HCHO adsorbed on Rh(111) precovered with 2.5 Me-amd per nm², 1.57 nm² cell, Me-amd: N,N'-dimethylacetamidinate; rev-vdW-DF2; d(C_ads–Rh_surf), shortest 2.08 Å; d(O_ads–Rh_surf), shortest 2.17 Å; C–H bond length in the adsorbate 1.11 Å; C–O bond length in the adsorbate 1.39 Å